Calculated properties

* O₉RuSr₃Zr₂ (space group P4/mmm), Y on the Sr site (site 1 of 2), 1/6 substitution: PET-OMat-S (machine-learned potential) substitution energy -0.13 eV
* In₄PdZn (space group P4/mmm), Al on the In site, 1/16 substitution: hybrid DFT (HSE06) (remark: doubtful: it includes the strain energy of another functional's geometry) substitution energy 0.09 eV
* CuP₃Si₂ (space group Cc), As on the P site (site 2 of 3), 1/18 substitution: DFT (PBEsol) (remark: doubtful: the cell isn't fully relaxed) substitution energy 0.40 eV
* diplatinum silicide (space group P31m), Nb on the Pt site (4-fold site), 1/18 substitution: PET-OMat-S (machine-learned potential) substitution energy 1.23 eV
* Cu₄SnZn (space group F-43m), Cd on the Sn site, 1/4 substitution: MS-PBEl (remark: doubtful: it includes the strain energy of another functional's geometry) substitution energy 0.48 eV
* AlCu₃ (space group Pm-3n), Cd on the Al site, 1/8 substitution: MACE-MPA-0 (machine-learned potential) substitution energy 0.98 eV
* CHf₃N₂Zr (space group R3m), P on the N site (next to 6 Hf), 1/8 substitution: MACE-MPA-0 (machine-learned potential) substitution energy 2.21 eV
* Pb₄SSe₂Te (space group Cmmm), P on the Se site, 1/8 substitution: r2SCAN-L (remark: doubtful: it includes the strain energy of another functional's geometry) substitution energy 2.03 eV